DFT results

formula; symmetry; functional; remark; computed minimum direct energy gap [eV]
Na2Ni3P2Cl2; C2/c; GGA-PBEsol; doubtful: the gap is so narrow that the bands may be crossed or inverted; 0.018